Simulation summary

crystal & symmetry & theory & remark & highest-frequency Γ mode without LO–TO splitting [1/cm] \\
\hline
CdHgS2 & P3m1 & PBEsol & without LO-TO splitting & 291 \\
InTiP₂ & P4/mmm & SevenNet-l3i5 (machine-learned potential) & without LO-TO splitting & 260 \\
RbSrLaWO6 & F-43m & PET-OMat-S (machine-learned potential) & without LO-TO splitting & 825 \\
Sn₃HfS₈ & I4̄2m & SevenNet-l3i5 (machine-learned potential) & without LO-TO splitting & 360 \\